| Formula | Space group | Case | Theory | Result |
|---|---|---|---|---|
| triclinic Pb8S5Se5Sn2 | #2 | Sb_Sn, substituted fraction x = 1/4 | DFT-PBEsol | a 4.219 Å; length of lattice vector b 7.325 Å; cell parameter along the c axis 17.39 Å; doped-site bond distance d_avg, averaged over the 6 nearest neighbours 2.849 Å; ΔV/V (per-atom volumes) 0.418 % |
| tetragonal GaNaO2 | #122 | Mg_Na, substituted fraction x = 1/8 | DFT-r2SCAN | a 5.079 Å; cell parameter along the c axis 7.973 Å; doped-site bond distance d_avg, averaged over the 4 nearest neighbours 2.079 Å; ΔV/V (per-atom volumes) -0.155 % |
| ScInAl2N4 | C2/m | - | DFT-r2SCAN | a 10.20 Å; length of lattice vector b 3.061 Å; cell parameter along the c axis 5.257 Å |
| Ba2Cu2O3 | C2/m | - | DFT-HSE06 | a 13.29 Å; length of lattice vector b 4.072 Å; cell parameter along the c axis 5.669 Å; ρ_calc 5.003 g/cc; average nearest-neighbor distance 1.995 Å; β (conventional cell) 103.2 deg |